Simulation summary

formula, symmetry, system, theory, remark, result, measured
magnesium platinum silicide Mg4PtSi2, R-3m, -, PET-MAD-S 1.6 (machine-learned potential), -, elastic constant C44 31.42 GPa; Poisson's ratio (Hill average) 0.256; longitudinal speed of sound in a polycrystal 5.306 km/s; transverse speed of sound in a polycrystal 3.038 km/s; elastic Debye temperature 369.2 K, -
titanium tin antimonide Ti6SnSb2, -, "(10-10) thin film, film thickness ~12 Å, plane indexed on the ordered lattice", r2SCAN, -, density of states within about 0.2 eV of the Fermi level 1.099 states/eV per atom, -
potassium silver antimonide K3Ag3Sb2, R-3m, -, r2SCAN, -, lattice constant a 6.147 Å; lattice constant c 22.80 Å, -
Pt-Pd-Al compound PtPd2Al, Fmmm, "Sn_Al, 1 of 8 replaced", r²SCAN+rVV10, doubtful: it includes the strain energy of another functional's geometry, substitution energy 0.9 eV, -
stannite Cu2CdSnS4, I-42m, "Pt substituting for Cd, 1 in 4", r2SCAN, "doubtful: the moment doesn't fit the electron count, so bands are partly filled on this k-mesh", computed gap between filled and empty levels 0.000 eV, -
rubidium magnesium chromium fluoride RbMgCrF6, P312, "(11-20) facet, film 10.5 angstroms in thickness", r²SCAN+rVV10, -, electron affinity 4.2 eV, -
potassium lithium selenide KLiSe, P4/nmm, -, PBEsol, -, bulk modulus 26 GPa, -
CaGeO3 wollastonite, P-1, "Fe_Ge (site 3 of 3), 1 of 6 replaced", AM05, doubtful: it includes the strain energy of another functional's geometry, substitution energy 1.9 eV, -
Np-Ni-In compound Np2Ni2In, P4/mbm, "(100) facet, film 3.5 angstroms in thickness", LDA+SOC, not the ground state, "density of states within about 0.2 eV of the Fermi level 2.980 states/eV per atom; largest spin moment on one atom 3.452 μB; largest orbital moment on one atom, in size 4.081 μB", -
Ta2WSi2, P4/mbm, -, r²SCAN+SOC, -, density of states within about 0.4 eV of the Fermi level 0.512 states/eV per atom, -
Pd2Si, P4/nmm, "(100) surface, 9.3 Å film", r2SCAN, -, computed band gap 0.0 eV, "bulk Pd2Si (P-62m): band gap = 0 eV (a metal, no gap)"
Ni-Cu-Zn compound NiCu2Zn3, P-3m1, "Cu_Zn^0 (next to 7 Cu and 1 Ni), simulation box of 36 atoms", HSE06, -, density of states within about 0.4 eV of the Fermi level 0.271 states/eV per atom, -